intermetallic NiRhIr₂ (C2/m)
functional: r²SCAN
3d orbital population per Ni atom (occupied states): 8.7
occupied Ni 3d band centre relative to EF: -2.17 eV
4d orbital population per Rh atom (occupied states): 8.2
occupied Rh 4d band centre relative to EF: -3.23 eV
5d orbital population per Ir atom (occupied states): 7.9
occupied Ir 5d band centre relative to EF: -3.78 eV